tetragonal platinum(II) sulfide, +1.5% biaxial strain in the (001) plane, other dimensions held
functional: PET-MAD-S 1.6 (machine-learned potential)
lowest optical-branch frequency at the BZ center (negative for an imaginary mode): 107.0 1/cm

MgSiV2O8 [#38]
functional: PET-OMat-S (machine-learned potential)
lowest optical-branch frequency at the BZ center (negative for an imaginary mode): -177.3 1/cm

WTe2, sheet, +1% biaxial strain in its plane
functional: MACE-MPA-0 (machine-learned potential)
lowest optical-branch frequency at the BZ center (negative for an imaginary mode): 113.6 1/cm

CSi9 [#44]
functional: PET-OMAD-S (machine-learned potential)
lowest optical-branch frequency at the BZ center (negative for an imaginary mode): 109.0 1/cm

Hf2Si2SO7 [#8]
functional: MACE-MPA-0 (machine-learned potential)
lowest optical-branch frequency at the BZ center (negative for an imaginary mode): 61.25 1/cm

hexagonal zinc selenide, -1.5% biaxial strain in the (0001) plane
functional: DFT-PBEsol
lowest optical-branch frequency at the BZ center (negative for an imaginary mode): 48.97 1/cm

spinel ZnIn2O4 [Fd-3m]
functional: PET-OMat-S (machine-learned potential)
lowest optical-branch frequency at the BZ center (negative for an imaginary mode): 75.71 1/cm

ordered Si0.5Ge0.5 [#25], +1.6% biaxial strain in the (001) plane
functional: GFN1-xTB (tight binding)
lowest optical-branch frequency at the BZ center (negative for an imaginary mode): 78.25 1/cm

Cs3HBr2 [#187]
functional: DFT-PBE
lowest optical-branch frequency at the BZ center (negative for an imaginary mode): 16.78 1/cm

wurtzite GaN [P63mc], -2% uniaxial strain along [1-100]
functional: GFN1-xTB (tight binding)
lowest optical-branch frequency at the BZ center (negative for an imaginary mode): 97.23 1/cm

BiCuSeO [P4/nmm], at 10 GPa
functional: PET-OMat-S (machine-learned potential)
lowest optical-branch frequency at the BZ center (negative for an imaginary mode): 66.57 1/cm

NiPdSn8 [C222]
functional: SevenNet-l3i5 (machine-learned potential)
lowest optical-branch frequency at the BZ center (negative for an imaginary mode): 34.99 1/cm